Computed values

When ordered Zr0.5Ti0.5N (11-20) (R-3m) (9.3 Å film) is calculated with DFT (PBEsol), the surface energy per unit area is 2.79 J m-2. We ran DFT (LDA) on the (100) surface of PtNiSi2 (Pmn21) (7.0 Å film) and found that its work function Φ is 5.10 eV. When an Al_Si center (site 3 of 4) in ordered Si0.5Ge0.125Sn0.375 (R3m) (25% Al) is calculated with DFT (PBEsol), the lattice parameter a is 4.122 Å, the lattice constant c is 42.40 Å, the average of the 4 shortest interatomic distances from the doping site is 2.678 Å and the relative change in volume per atom is 1.800 %. When rock-salt SnP (Fm-3m) is calculated with optB86b-vdW, the N(E) within ~0.4 eV of EF is 0.340 states/eV per atom. We ran revPBE on the (11-20) surface of theta-TaN (P-6m2) (5.9 Å film) and found that its computed Eg is 0.00 eV. When bulk TaN (ε, hexagonal B35) is measured, the band gap is 0 eV (a metal, no gap). When Ni is calculated with RPBE, the net magnetization is 0.66 μB/atom. Experimentally, it has a saturation moment per atom of 0.606 μB (fcc, 0 K). We ran MEAM (force field) on L11 CuPt (11-20) (8.1 Å film) and found that its surface energy per unit area is 1.96 J m-2. When In6Se3TeS2 (Cm) is calculated with PBE+D3 (remark: doubtful: it includes the strain energy of another functional's geometry), the formation energy from the elements is -0.52 eV/atom.